PBEsol on HSE06 geometries run on magnesium oxide MgO, magnesium-site sodium (Na_{Mg}), charge 0, spin 1/2, about Cs symmetry, nucleus: Na with 6 O at 2.17 to 2.23 Å, part of the defect, 2.23 Å from the atom with the most spin (remark: HSE06, which gave the structure, may spread the hole too far; its structure isn't quite that of the measured centre; the isotropic part lacks core polarization) finished: ²³Na isotropic hyperfine coupling constant = -5.64 MHz, axial component (A∥ − A_iso)/2 of the sodium-23 hyperfine tensor = 1.94 MHz